Q: What does r2SCAN give for InGaAl4P2As4 in #12?
A: The unit-cell parameter a is 6.384 Å, the unit-cell edge length b is 11.47 Å, the c lattice constant is 6.405 Å, the ρ is 4.931 g/cm3, the mean nearest-neighbor separation is 2.580 Å and the lattice angle β of the conventional cell is 110.1 degrees.

Task: estimate the BEEF-vdW result for Si3C2Sn in #156 (+1.5% (0001) biaxial strain).
Answer: mean atomic volume 16.0 Å³ per atom

Task: estimate the r2SCAN+rVV10 result for Sc2ZrNiCu2Al3 in Amm2 (+1.5% biaxial strain in the (100) plane).
Answer: calculated band gap 0.00 eV

Task: estimate the BEEF-vdW result for Au2SnBi in #156.
Answer: electronic density of states near the Fermi level (within about 0.4 eV) 0.439 states/eV per atom